First-principles data

compound; symmetry; functional; remark; V/N [Å³ per atom]
V3Rh2; Fmmm; DFT (PBEsol); -; 13.2
Mn3CuIn4; I4/mmm; BEEF-vdW; not the ground state; 18.2
Ni4Au2Sn7; C2/m; r2SCAN+rVV10; -; 19.0
YScSe2O6F2; Pm; SevenNet-0 (machine-learned potential); -; 16.0